First-principles data

magnesium germanide (space group P-62m) | LDA | density of states within about 0.2 eV of the Fermi level: 0.235 states/eV per atom
Th3P4-type zirconium(IV) nitride, +2% biaxial strain in the (001) plane, other dimensions held | r²SCAN+SOC | calculated smallest direct gap: 1.050 eV; vs experiment: unstrained Zr3N4 (cubic (c-Zr3N4), I-43d): band gap 1.6 eV
Li2CdSiSe2Te2 (space group Fmm2) | PBEsol (remark: without LO-TO splitting) | highest zone-center phonon: 404 cm⁻¹
Z-phase TaCrN, +0.75% biaxial strain in the (001) plane | PBEsol | density of states within about 0.2 eV of the Fermi level: 0.369 states/eV per atom | energy relative to the unstrained cell: 3.102 meV/atom | mean in-plane stress, positive in tension: 5.708 GPa
Zn5Se2Te3 (space group R3m) | PBEsol | lowest optical phonon at the zone centre (negative if imaginary): 31.08 cm⁻¹
RuNiMgGa (space group F-43m), on the lattice of RuNiZnGa | PBEsol (remark: without LO-TO splitting) | highest zone-center phonon: 363 cm⁻¹
Mg2GaSi (space group Amm2), -2.25% uniaxial strain along [100] | TM | volume: 18.4 Å³ per atom
BaP3 (space group C2/m) | PBEsol | volume: 23.9 Å³ per atom
ZrMoSe4 (space group C2/m) | r²SCAN+rVV10 (remark: without LO-TO splitting) | highest zone-center phonon: 255 cm⁻¹
LaNiAuGa (space group R3m) | r2SCAN | density of states within about 0.2 eV of the Fermi level: 0.590 states/eV per atom | mean Fermi velocity: 4.767 10⁵ m/s
NaAlPH (space group P6_3mc), at 5 GPa | PBEsol | calculated smallest direct gap: 2.899 eV
AuCrS2 (space group R-3m), -2% biaxial strain in the (10-10) plane | PBEsol+SOC | magnetic moment: 0.00 μB per atom
PtPd2Si2 (space group P4/mbm) | r2SCAN | volume: 14.3 Å³ per atom
Pb2Cl5F (space group I4mm) | vdW-DF3-opt2 | electron effective mass: 0.39 electron masses
Ti6In2ON (space group Fm-3m) | MACE-MPA-0 (machine-learned potential) | transverse speed of sound in a polycrystal: 3.362 km/s | elastic Debye temperature: 453.2 K
Ca2MgN6C6O6 (space group R-3) | HSE06 | volume: 10.2 Å³ per atom
Zn2GaAl (space group C2/m), at 4 GPa | HSE06 (remark: without LO-TO splitting) | highest zone-center phonon: 272 cm⁻¹
NaAuS3 (space group C2/c) | PET-OMat-S (machine-learned potential) (remark: without LO-TO splitting) | highest zone-center phonon: 425 cm⁻¹
ZnMoN2 (space group P6_3/mmc), -0.5% biaxial strain in the (0001) plane | PBEsol | calculated smallest direct gap: 1.546 eV
SnTaSbO6 (space group C2) | PBEsol (remark: doubtful) | mean electronic relative permittivity: 5.854 | long-wavelength refractive index (mean over directions): 2.420
ZrTiNi (space group P4/nmm) | HSE06 | calculated band gap: 0.00 eV
hexagonal InGaO3 (space group P63/mmc), -0.75% uniaxial strain along [11-20] | PET-OMat-S (machine-learned potential) | energy relative to the unstrained cell: 0.342 meV/atom | uniaxial stress, positive in tension: -1.271 GPa
Hf2ZnGa (space group Fm-3m) | PBEsol | formation energy: -0.27 eV per atom
Ba4ZnBi5 (space group C2/m) | HSE06 (remark: doubtful: the cell's symmetry or starting geometry may have kept it from a lower structure) | highest zone-centre vibration of the computed cell: 186.8 cm⁻¹